We ran HSE06 on r2SCAN geometries on an O atom (bonded to 2 In and 1 Ga; 3.90 Å from the defect) at interstitial H (charge -1; as a hydroxyl; nearest metals In at 2.6 Å, In at 2.7 Å, In at 2.8 Å, Zn at 3.2 Å and In at 3.2 Å) in non-crystalline In–Ga–Zn oxide with [In]:[Ga]:[Zn] = 4:1:1 (remark: such values missed their lab check; a learned potential made the glass; it may ionize in a larger cell; metals trap two of the electrons, and in HSE06 such forms are almost never as stable as charge +1) and found that its quadrupole coupling C_Q of ¹⁷O is 5.68 MHz.

We ran PBEsol ΔSCF on r2SCAN+rVV10 geometries on a C atom (in C11H19O2; bonded to 4 C; one of 2 alike) of reacted 2,2,6,6-tetramethyl-3,5-heptanedione (enol) (split into C11H19O2 (on Hf) and H (on O)) on hydroxylated m-HfO₂(1̄11) slab with 2.3 singly coordinated and 2.3 bridge-bonded OH groups per nm² of surface (areal coverage of 0.57 per square nanometer) (remark: its lab check passed, but had no case like this; other products may be lower) and found that its core-level C 1s binding energy (from the vacuum level of the adsorbate-free surface, calibrated to one measured line) is 290.63 eV.

We ran DFT (r2SCAN) on an O atom (bonded to 3 Ga; 1.93 Å from the defect) at interstitial H (charge +1; as a hydroxyl; nearest metals Zn at 2.3 Å, Ga at 2.4 Å, Ga at 2.9 Å, Zn at 3.0 Å and Ga at 3.1 Å) in amorphous Ga-Zn oxide (Ga:Zn = 2:1) (remark: such values missed their lab check; a learned potential made the glass; includes a lasting rearrangement of the glass) and found that its quadrupole coupling C_Q of ¹⁷O is 4.16 MHz and its field-gradient asymmetry η is 0.56.

When Ca on Al's site in α-Al2O3 (R-3c) (charge 0, spin 1/2, about C1 symmetry, nucleus: Al with 6 O at 1.80 to 2.03 Å, 1.96 Å from the atom with the most spin) is calculated with hybrid DFT (HSE06), the quadrupole coupling eQVzz/h of ²⁷Al is 5.06 MHz, the field-gradient asymmetry η is 0.28, the net spin on the atom (in its Voronoi cell) is -0.007 electrons, the net s spin on the atom (in its PAW sphere) is -0.002 electrons, the net p spin on the atom (in its PAW sphere) is -0.003 electrons and the net d spin on the atom (in its PAW sphere) is -0.002 electrons.

When the gas-phase abstraction SiHCl3 + F → SiCl3 + HF is calculated with PW6B95-D3(BJ) on a saddle from the learned potential OrbMol-v2 (remark: not checked against measurements; DFT didn't confirm this saddle), the transition-state electronic energy relative to the separated reactants (doublet path) is -4.5 kJ/mol.

When the gas-phase ion-pair formation e⁻ + V(NMe2)3 → V(NMe2)2⁻ + NMe2⁺ (rearranged) + e⁻ is calculated with ωB97M-V//ωB97X-D3(BJ) (remark: not checked against measurements; a ground state's spin is unsure), the thermochemical threshold energy at 0 K is 8.48 eV.

When an O atom (bonded to 1 In and 2 Ga at 1.82 to 2.10 Å) (the higher in coupling of 2 such) in amorphous In-Ga-Zn oxide (In:Ga:Zn = 1:4:1) (defect-free, quenched sample 4) is calculated with r2SCAN with semicore states (remark: such values missed their lab check; a learned potential made the glass), the quadrupole coupling C_Q of ¹⁷O is 6.20 MHz.

We ran PBEsol on r2SCAN geometries on an interstitial vanadium atom in orthorhombic Ni₂Si (Pnma, orthorhombic) (remark: not checked against measurements; it pushes an atom of Ni off its site) and found that its solution energy (against bulk V) is 3.57 eV.

When the reaction H2O(g) + C2H5* → OH* + C2H6(g) (exchange with a surface group; the molecule's H atom bonds to the surface group's C atom, and the rest of the molecule stays on the surface) at a surface Ga atom on otherwise clean GaN(11-20) (a neighbouring N bears H, 1.14 nm² cell) is calculated with ωB97M-V//r2SCAN+rVV10 (remark: not checked against measurements), the adsorption energy before reaction (negative if bound) is -1.49 eV, the reaction energy (from the separated reactants to the separated products) is -0.09 eV, the reaction energy (from the separated reactants to the separated products, at the best site found) is -0.89 eV, the reaction energy (from the separated reactants to the adsorbed products, before desorption) is -0.65 eV and the desorption energy of the gaseous product is 0.57 eV.

We ran RPBE//rev-vdW-DF2 on the reaction Ru(hfac)2(CO)2* → Ru(hfac)(CO)2* + hfac* on Ru(0001) precovered with 23.9 B per nm² (1.59 nm² cell, hfac: hexafluoroacetylacetonate) (remark: the surface itself rearranges; the search may have missed a lower arrangement of the layer; the clean surface was searched harder than the layer; only an estimate, as no saddle converged; the clean surface's value is doubtful; it binds differently on the clean surface) and found that its energy of the transition state less that on the clean surface, both relative to the gas is 0.78 eV.

We ran RPBE on r2SCAN+rVV10 geometries on a wurtzite Al₀.₆₇Sc₀.₃₃N(0001) film sandwiched between Ti-terminated TiN(111) electrodes under short-circuit conditions (8 cation planes thick, ordered alloy with zigzag chains of the rarer cation, rock-salt TiN strained to fit the film, abrupt single-domain model, polarized from bottom to top, with one added H atom in the layer of cation plane 7 from the bottom, one per 55 Å², neutral cell) (remark: not checked against measurements; the electrode is strained by up to 5.6%) and found that its formation energy of the added H (relative to H2 at 0 K, uncorrected) is 0.93 eV.

When Mg/Ge co-doped zinc-blende GaN (16.7% Mg and 16.7% Ge, as fractions of cation sites) (fully relaxed Ga₃₂Mg₈Ge₈N₄₈ supercell, one special quasi-random structure) is calculated with r2SCAN+rVV10, the effective coordination number of Ga is 3.9, the mean bond length of Ga is 1.944 Å, the effective coordination number of Ge is 4.0, the mean bond length of Ge is 1.878 Å, the effective coordination number of Mg is 4.0 and the mean bond length of Mg is 2.035 Å.

When scandium interstitial in amorphous Si₂N₂O (total charge +1, EF halfway between the band edges, sample mean over cells with the metal at each cell's lowest-energy site) is calculated with HSE06 on r2SCAN geometries (remark: not checked against measurements; a learned potential made the glass; the guest binds to a flaw of the glass in some cells; the glass settled further in some cells), the solution energy (against a free Sc atom) is -5.66 eV.

We ran DFT (r2SCAN) on interstitial S at the asymmetric 52.2° grain boundary (3 -4 0)/(2 -11 10) (Σ75) in bcc Mo (site ranked 49 of 93 from the most stable by a learned potential, 0.67 solute atoms per nm²) (remark: not checked against measurements) and found that its segregation energy from its most stable site in bulk Mo (negative if bound) is -0.74 eV.

When the etch step *In + *OH + HF(g) + H2O(g) → *In-F + H2O(g) + H2O(g) (HF turning OH into H2O, with H2O as the proton's relay) on hydroxylated bixbyite In₂O₃ (111) surface at a bridging-OH density of 3.4 nm⁻² (A_cell = 1.78 nm²) is calculated with HSE06-D3(BJ)//r2SCAN+rVV10, the calculated gap of the thin slab with its surface states (before the step) is 2.70 eV, the highest occupied level of the slab (before the step, relative to vacuum) is -6.47 eV, the lowest unoccupied level of the slab (before the step, relative to vacuum) is -3.77 eV, the calculated gap of the thin slab with its surface states (after the step, with any gaseous product gone) is 2.70 eV, the highest occupied level of the slab (after the step, with any gaseous product gone, relative to vacuum) is -6.69 eV and the lowest unoccupied level of the slab (after the step, with any gaseous product gone, relative to vacuum) is -4.00 eV.

When chlorine incorporated in place of oxygen in an amorphous In-Zn-O network (In-to-Zn ratio of 2 to 1) is calculated with HISS (remark: a learned potential made the glass; not checked against measurements), the standard deviation over sites of the reaction energy of filling the O vacancy (from ½Cl2, charge +2 when empty and +1 when filled, Fermi level at the conduction band minimum) is 1.18 eV.